{"formula": "rhombohedral AlCo2Fe6", "sg": "R-3, No. 148", "xc": "r2SCAN", "density [g/cm³]": 7.59, "energy above competing phases [meV/atom]": 40, "cohesive energy [eV/atom]": 4.71, "states at Fermi level [per eV per atom]": 0.39}
{"formula": "orthorhombic Co7Ge", "sg": "Cmce, No. 64", "xc": "r2SCAN", "density [g/cm³]": 9.02, "cohesive energy [eV/atom]": 4.58, "states at Fermi level [per eV per atom]": 0.778}
{"formula": "monoclinic C2LaSc", "sg": "P2/m, No. 10", "xc": "r²SCAN+rVV10", "density [g/cm³]": 4.70, "energy above competing phases [meV/atom]": 194, "cohesive energy [eV/atom]": 6.24, "states at Fermi level [per eV per atom]": 0.04}
{"formula": "rhombohedral LiMnP", "sg": "R-3m, No. 166", "xc": "r2SCAN", "density [g/cm³]": 3.15, "energy above competing phases [meV/atom]": 28, "cohesive energy [eV/atom]": 3.47, "lab value": "LiMnP (LiMnP type, P4/nmm): density 3.05 g/cm³ (measured density)"}